With HISS, we obtain for W2SeSTe2 (Pm) (remark: doubtful: it includes the strain energy of another functional's geometry) an enthalpy of mixing ΔH_mix from the R3m end members WSTe and WSeTe of -2.797 meV per atom.

Calculations on W4SeS3Te4 (Pm) with hybrid DFT (HSE06) (remark: doubtful: it includes the strain energy of another functional's geometry) yield an enthalpy of mixing ΔH_mix from the R3m end members WSTe and WSeTe of -0.848 meV per atom.